In3Na5O4 (indium sodium oxide) (Pmm2, no. 25) / GGA-PBE / V/N 18.8 Å3/atom